DFT results

According to PBEsol, Ta diffusion along the Σ5 (210)[001] symmetric tilt grain boundary in bcc Mo (remark: the same calculation in r2SCAN missed its lab check) has an Em of the Ta interstitial/interstitialcy along [001] of 1.38 eV.